formula	system	method	remark	per-cell gain in infrared absorption intensity, given as that of one equally tall line [km/mol]
a-SiO$_2$ (4.1 OH/nm²)	gain peak (mostly the bend of CH bonded to two C) in the infrared difference spectrum (after less before, reacting groups only, field normal to the surface, 20 cm-1 line width) of the step O-H* + SiPh(OMe)3 → O-SiPh(OMe)2* + MeOH, A$_{cell}$ = 1.5 nm²	r2SCAN+rVV10	not checked against measurements; one small patch, and a learned potential made the glass; the product may have lower forms	1.6